First-principles data

Formula	Space group	Case	Functional	Remark	Result	experiment
monoclinic Ta2PdS6	#12	Ge_S (site 3 of 3), 1/18 substitution	r²SCAN+D3(BJ)	-	density of states within about 0.4 eV of the Fermi level 0.221 states/eV per atom	-
trigonal ordered ZrSe0.5Te1.5	#164	freestanding sheet, number of layers: 2	rVV10	-	density of states within about 0.2 eV of the Fermi level 0.206 states/eV per atom	-
Pb2SnSeTe2	P3m1	(11-20) surface, 4.4 Å film	MS0	doubtful: it includes the strain energy of another functional's geometry	surface energy 0.20 J/m²	-
monoclinic Hf6TiC5N2	#8	v_Hf⁰ (site 6 of 6), 42 atoms per supercell, pure elements as reference	DFT-HSE06	doubtful: it includes the strain energy of another functional's geometry	defect formation energy 6.95 eV	-
hexagonal Ca3RhGa3Ge2	#189	(10-10) face, slab thickness = 5.9 Å	DFT-HSE06	-	density of states within about 0.2 eV of the Fermi level 0.756 states/eV per atom	-
cubic MoFe2Al	#225	Pb_Mo, 1/8 substitution	DFT (LDA)	not the ground state; doubtful: it includes the strain energy of another functional's geometry	substitution energy 1.80 eV	-
half-Heusler TiPtGe	#216	Ir_Ge, 1/8 substitution	r²SCAN+rVV10	doubtful: it includes the strain energy of another functional's geometry	substitution energy 3.43 eV	-
hexagonal NbSe2	#194	Cu_Nb (site 2 of 2), 1/12 substitution	rVV10	-	substitution energy 3.47 eV	-
monoclinic La2Rh2In3	#12	(100) face, slab thickness = 9.4 Å	DFT-HSE06	-	work function 3.27 eV	-
Y2InAlN4	Pm	neutral In vacancy, 32-atom cell	DFT-PBEsol	-	mean outward shift of the defect site's first shell of neighbours 0.195 Å; largest shift of a host atom 0.428 Å	-
tetragonal CaCo2Si2N	#139	(100) face, slab thickness = 7.4 Å	DFT-HSE06	-	calculated band gap 0.00 eV	-
rock-salt HfN	Fm-3m	Zn substituting for Hf, 1 in 16	DFT-PBEsol	-	lattice constant a 4.483 Å; mean distance from the doped site to its 6 nearest neighbours 2.231 Å; change in volume per atom -0.470 %	-
LiGaSi2O6	C2/c	(001) surface, 5.0 Å film	r²SCAN+D4	-	surface energy 1.64 J/m²	-
ZrSHBr	-	v_Zr⁰ in a sheet, 48-atom supercell	DFT (LDA)	doubtful	ionization potential 5.12 eV	-
monoclinic SrBi2O4	#12	Ca_Bi (site 2 of 2), 1/8 substitution	DFT (LDA)	-	net spin moment of the cell 1 μB; largest spin moment on one atom 0.265 μB	-
GeO2	Pna21	-	HSEsol	-	calculated band gap 5.61 eV	GeO2 (rutile, P42/mnm): band gap 4.68 eV